[r²SCAN] Ba2BiPaO6 (Fm-3m): n-type DOS effective mass = 42 m0, effective DOS Nc (T = 300 K) = 6.8e+21 cm⁻³, splitting between the lowest and second-lowest conduction bands = 0.37 eV, effective mass of holes = 0.84 m0, hole density-of-states effective mass = 2.0 m0, effective density of states for holes at T = 300 K = 7.2e+19 cm⁻³
[r2SCAN+U] Tl₂Cu₃(SeO₃)₆ (No. 2): magnitude of the Cu spin magnetic moment with spin-orbit coupling = 0.71 Bohr magnetons
[r²SCAN] LaGaSi₂ (No. 164): mean atomic volume = 22 A^3/atom
[r²SCAN] ScHf₆Zr (No. 38): mean Bader atomic volume of scandium = 12.8 Å³, mean Bader atomic volume of hafnium = 24.5 Å³, mean Bader atomic volume of zirconium = 21.2 Å³